Calculations on monoclinic PtAg2Zn6 (No. 15) with DFT-r2SCAN yield a ⟨q_Bader⟩(Pt) of -1.04 e, a ⟨q_Bader⟩(Ag) of -0.32 e and a ⟨q_Bader⟩(Zn) of 0.28 e.

With DFT-r2SCAN, we obtain for CaCo6Ge6 (Immm) an average volume per atom of 13.5 Å3/atom.

With DFT-r2SCAN, we obtain for monoclinic TaPd8Zn2 (No. 12) a reflectance (λ = 450 nm) of 62 %, a reflectance (λ = 550 nm) of 60 %, a reflectance (λ = 633 nm) of 60 % and a reflectance (λ = 650 nm) of 60 %.

With DFT-r2SCAN, we obtain for orthorhombic FrLuMnSe3 (No. 63) a Néel transition temperature of 113 K, a molecular-field ordering temperature of 254 K, a Curie–Weiss temperature of -314 K, a bandwidth of spin-wave excitations of 30 meV and a maximum magnon velocity of 19 km s⁻¹.